DFT results

DFT (PBEsol) run on GaV2Si3 (Fdd2, orthorhombic) finished: formation energy = -0.22 eV/atom